Calculated properties

Q: What does r2SCAN give for Tl2SnCl6 (111) (Fm-3m)?
A: The VBM depth below vacuum is 7.7 eV.

Q: What does phonons alone in PBEsol, at 300 K give for HfZrN2 (R-3m)?
A: The electronic mean free path ℓ at room temperature is 6.0 nm.

Q: What does r2SCAN give for CaLa3C6 (C2)?
A: The volume is 17 A^3/atom.

Q: What does HSE06 give for Cu3Au3Ta2Se8 (R3m)?
A: The theoretical minimum direct energy gap is 2.43 eV and the calculated density is 6.01 g/cm3.

Task: estimate the r2SCAN result for Ca5Ga6O14 (Cmc2_1).
Answer: calculated density 4.13 g/cm3, E_compound − E_competing phases 2 meV per atom and E_coh 5.28 eV atom⁻¹

Task: estimate the r2SCAN+rVV10 result for Rb2BrCl5 (R-3m).
Answer: bulk elastic modulus 17 GPa

Task: estimate the vdW-DF3-opt2 result for PdSeS (P2_12_12_1).
Answer: formation energy from the elements -0.3 eV atom⁻¹

Q: What does r2SCAN+rVV10 give for W2TeSeS2 (Pm)?
A: The shear modulus is 32 GPa and the E-modulus is 79 GPa.